Computed values

Within ωB97M-V/SMD//B3LYP-D4 with 12 explicit outer waters, aqueous [Bi(NO3)(H2O)7]²⁺ (square antiprismatic, singlet, ligand bound by 1 O; ligand, in any protonation state: nitrate) (remark: a species often fell apart among outer waters) is found to have a net IAO charge on the outer-sphere waters of 0.56 e.